| crystal | case | functional | remark | out-of-plane electric field in the film (negative if it opposes the polarization) [MV/cm] |
|---|---|---|---|---|
| (001)-oriented SrRuO$_3$/P4mm-PbTiO$_3$/SrRuO$_3$ heterostructure with SrO-terminated electrodes under short-circuit boundary conditions | 17 cation planes thick, ending in TiO2, cubic perovskite SrRuO3 strained to fit the film, abrupt single-domain model | TASK on r2SCAN+rVV10 geometries | not checked against measurements; sensitive to spin; carriers spilled into the film in r2SCAN+rVV10, so barriers and fields reflect a pinned band edge, not the interface | -5.1 |
| hexagonal wurtzite Zn$_{0.67}$Mg$_{0.33}$O(0001) slab between the Nb-terminated (111) surfaces of two NbN electrodes shorted together | 8 cation planes thick, ordered alloy with zigzag chains of the rarer cation, rock-salt NbN strained to fit the film, single domain | RPBE on r2SCAN+rVV10 geometries | not checked against measurements; an interface reacted; carriers spilled into the film in r2SCAN+rVV10, so barriers and fields reflect a pinned band edge, not the interface | -3.8 |
| wurtzite Al$_{0.67}$Sc$_{0.33}$N(0001) film sandwiched between two Pt(111) electrodes under short-circuit boundary conditions | 8 cation planes thick, ordered alloy with zigzag chains of the rarer cation, fcc Pt strained to fit the film, abrupt single-domain model, with 1/3 H added for each outermost cation at its top interface, polarized away from the top interface | r2SCAN+rVV10 | not checked against measurements | 1.0 |
| wurtzite Al$_{0.67}$Sc$_{0.33}$N(0001) film sandwiched between two Al(111) electrodes under short-circuit boundary conditions | 8 cation planes thick, ordered alloy with zigzag chains of the rarer cation, fcc Al strained to fit the film, abrupt single-domain model, with 1 N added for each outermost cation at its top interface, polarized toward the top interface | PBEsol on r2SCAN+rVV10 geometries | not checked against measurements; an electrode reconstructed; a band edge is near the Fermi level in r2SCAN+rVV10, so carriers may spill into the film | -3.6 |
| shorted metal-ferroelectric-metal structure of Pca2_1 Hf$_{0.5}$Zr$_{0.5}$O$_2$(001) with C-terminated TaC(111) as top and bottom electrodes | 8 cation planes thick, ordered alloy, rock-salt TaC strained to fit the film, single domain, polarization counted from cubic fluorite | PBEsol on r2SCAN+rVV10 geometries | not checked against measurements; an electrode reconstructed; an interface reacted | 1.0 |
| shorted ferroelectric capacitor with P4mm BaTiO$_3$(001) meeting the terminal Ir plane of IrAl(001) at both interfaces | 17 cation planes thick, ending in TiO2, CsCl-type IrAl strained to fit the film, abrupt single-domain model | TASK on r2SCAN+rVV10 geometries | not checked against measurements; the electrode is strained by up to 6.2%; carriers spilled into the film in r2SCAN+rVV10, so barriers and fields reflect a pinned band edge, not the interface | -1.9 |
| a shorted capacitor of tetragonal (P4mm) BaTiO3 (001) between O-ended RuO2(110) electrodes | 11 cation planes thick, ending in TiO2, rutile RuO2 strained to fit the film, abrupt single-domain model | RPBE on r2SCAN+rVV10 geometries | not checked against measurements; sensitive to spin | -0.2 |
| shorted metal-ferroelectric-metal structure of Pca2_1 ZrO$_2$(111) with Mo-terminated MoN(0001) as top and bottom electrodes | 6 cation planes thick, NiAs-type MoN strained to fit the film, abrupt single-domain model, polarization counted from cubic fluorite | LDA on r2SCAN+rVV10 geometries | not checked against measurements; the film became distorted at an interface | -1.2 |